Calculated properties

## gas-phase dissociation Ni(allyl)(hfac) → Ni(allyl) + hfac, hfac: hexafluoroacetylacetonato
B2GP-PLYP-D3(BJ)//ωB97X-D3(BJ) results
remark: not checked against measurements
bond dissociation energy at 0 K: 5.11 eV

## the gas-phase dissociation Pd(NH2)(acac) → Pd(acac) + NH2, acac: acetylacetonato
PBE0-D3(BJ)//ωB97X-D3(BJ) results
remark: not checked against measurements
bond dissociation energy at 0 K: 2.15 eV

## gas-phase dissociation Hf(GeH3)(NMe2)3 → Hf(GeH3)(NMe2)2 + NMe2
ωB97M-V//ωB97X-D3(BJ) results
remark: not checked against measurements
bond dissociation energy at 0 K: 4.42 eV

## gas-phase dissociation PMe2(OiPr) → PMe(OiPr) + CH3
ωB97M-V//ωB97X-D3(BJ) results
remark: not checked against measurements
bond dissociation energy at 0 K: 3.05 eV

## gas-phase dissociation SiCl3(NHtBu) → SiCl2(NHtBu) + Cl
CCSD(T)//ωB97X-D3(BJ) results
remark: not checked against measurements
bond dissociation energy at 0 K: 4.77 eV

## gas-phase dissociation NbCl5(PMe3) → NbCl4(PMe3) + Cl
r2SCAN-D4//ωB97X-D3(BJ) results
remark: not checked against measurements
bond dissociation energy at 0 K: 3.17 eV

## gas-phase dissociation Ga(OH)(Me-amd)2 → Ga(OH)(Me-amd) + Me-amd, Me-amd: N,N'-dimethylacetamidinato
ωB97M-V//ωB97X-D3(BJ) results
remark: not checked against measurements
bond dissociation energy at 0 K: 3.70 eV

## the gas-phase dissociation SbCl2(OiPr) → SbCl(OiPr) + Cl
PBE0-D3(BJ)//ωB97X-D3(BJ) results
remark: not checked against measurements
bond dissociation energy at 0 K: 3.55 eV

## gas-phase dissociation AlCl2(NEt2) → AlCl(NEt2) + Cl
CCSD(T)//ωB97X-D3(BJ) results
remark: not checked against measurements
bond dissociation energy at 0 K: 5.12 eV

## gas-phase dissociation Ti(vinyl)(NMe2)3 → Ti(vinyl)(NMe2)2 + NMe2
r2SCAN-D4//ωB97X-D3(BJ) results
remark: not checked against measurements
bond dissociation energy at 0 K: 3.35 eV

## gas-phase dissociation ZrCl2(OMe)2 → ZrCl(OMe)2 + Cl
CCSD(T)//ωB97X-D3(BJ) results
remark: not checked against measurements
bond dissociation energy at 0 K: 5.09 eV

## MoF$_{5}$–N(SiMe3)2 bond cleavage in gaseous MoF$_{5}$[N(SiMe3)2], releasing N(SiMe3)2, hmds: bis(trimethylsilyl)amido
B2GP-PLYP-D3(BJ)//ωB97X-D3(BJ) results
remark: not checked against measurements
bond dissociation energy at 0 K: 2.89 eV

## the gas-phase dissociation Pt(C2Me2)(CO)2 → Pt(CO)2 + MeC≡CMe, C2Me2: 2-butyne
PBE0-D3(BJ)//ωB97X-D3(BJ) results
remark: not checked against measurements
bond dissociation energy at 0 K: 1.39 eV

## gas-phase dissociation ScCp2H → ScCp2 + H
PBE0-D3(BJ)//ωB97X-D3(BJ) results
remark: not checked against measurements
bond dissociation energy at 0 K: 2.72 eV

## gas-phase dissociation PtCl2(cod) → PtCl2 + cod, cod: 1,5-cyclooctadiene
PBE0-D3(BJ)//ωB97X-D3(BJ) results
remark: not checked against measurements
bond dissociation energy at 0 K: 3.43 eV

## the gas-phase dissociation V(NtBu)H3 → V(NtBu)H2 + H
PBE0-D3(BJ)//ωB97X-D3(BJ) results
remark: not checked against measurements
bond dissociation energy at 0 K: 2.14 eV

## the gas-phase dissociation CoCp(C2Me2)(CO) → CoCp(C2Me2) + CO, C2Me2: 2-butyne
PBE0-D3(BJ)//ωB97X-D3(BJ) results
remark: not checked against measurements; the double hybrid and the other functionals disagree; a ground state's spin is unsure
bond dissociation energy at 0 K: 0.80 eV

## the gas-phase dissociation AsH2(NiPr2) → AsH2 + NiPr2
ωB97M-V//ωB97X-D3(BJ) results
remark: not checked against measurements
bond dissociation energy at 0 K: 2.16 eV

## gas-phase dissociation MnCpF → MnF + Cp
CCSD(T)//ωB97X-D3(BJ) results
remark: not checked against measurements
bond dissociation energy at 0 K: 3.39 eV

## gas-phase dissociation Y(NMe2)2(OH) → Y(NMe2)2 + OH
B2GP-PLYP-D3(BJ)//ωB97X-D3(BJ) results
remark: not checked against measurements
bond dissociation energy at 0 K: 5.36 eV

## gas-phase dissociation Nb(tBu)F$_{4}$ → NbF$_{4}$ + tBu
B2GP-PLYP-D3(BJ)//ωB97X-D3(BJ) results
remark: not checked against measurements
bond dissociation energy at 0 K: 2.11 eV

## removal of one fluorine atom from an isolated TaF$_{4}$(NiPr$_{2}$) molecule to leave TaF$_{3}$(NiPr$_{2}$)
PBE0-D3(BJ)//ωB97X-D3(BJ) results
remark: not checked against measurements
bond dissociation energy at 0 K: 5.86 eV

## the gas-phase dissociation Sc(NHMe)3 → Sc(NHMe)2 + NHMe
B2GP-PLYP-D3(BJ)//ωB97X-D3(BJ) results
remark: not checked against measurements
bond dissociation energy at 0 K: 4.02 eV

## gas-phase dissociation FeCpMe(CO)2 → FeMe(CO)2 + Cp
r2SCAN-D4//ωB97X-D3(BJ) results
remark: not checked against measurements; the double hybrid and the other functionals disagree; a ground state's spin is unsure
bond dissociation energy at 0 K: 3.97 eV

## gas-phase dissociation SbCl3(PMe3) → SbCl3 + PMe3
CCSD(T)//ωB97X-D3(BJ) results
remark: not checked against measurements
bond dissociation energy at 0 K: 0.51 eV

## gas-phase dissociation GaF3(OMe2) → GaF2(OMe2) + F
CCSD(T)//ωB97X-D3(BJ) results
remark: not checked against measurements
bond dissociation energy at 0 K: 5.73 eV

## gas-phase dissociation NiMe2(cod) → NiMe(cod) + CH3, cod: 1,5-cyclooctadiene
ωB97M-V//ωB97X-D3(BJ) results
remark: not checked against measurements
bond dissociation energy at 0 K: 1.73 eV

## gas-phase dissociation GeMe3(NiPr2) → GeMe3 + NiPr2
r2SCAN-D4//ωB97X-D3(BJ) results
remark: not checked against measurements
bond dissociation energy at 0 K: 2.78 eV

## gas-phase dissociation WCl5(OtBu) → WCl5 + OtBu
B2GP-PLYP-D3(BJ)//ωB97X-D3(BJ) results
remark: not checked against measurements
bond dissociation energy at 0 K: 3.39 eV

## the gas-phase dissociation SbCl3(NMe3) → SbCl2(NMe3) + Cl
r2SCAN-D4//ωB97X-D3(BJ) results
remark: not checked against measurements
bond dissociation energy at 0 K: 3.50 eV

## gas-phase dissociation B(iPr)3 → B(iPr)2 + iPr
r2SCAN-D4//ωB97X-D3(BJ) results
remark: not checked against measurements
bond dissociation energy at 0 K: 3.68 eV

## gas-phase dissociation ScCl2(NEtMe) → ScCl(NEtMe) + Cl
CCSD(T)//ωB97X-D3(BJ) results
remark: not checked against measurements
bond dissociation energy at 0 K: 5.42 eV